Calculated properties

- RbTiSbO$_{4}$ (No. 11): r2SCAN E(VB) − E(VB−1) 0.48 eV
- C$_{13}$H$_{18}$N$_{2}$O$_{2}$S (No. 2): r2SCAN+rVV10 E(VB) − E(VB−1) 0.02 eV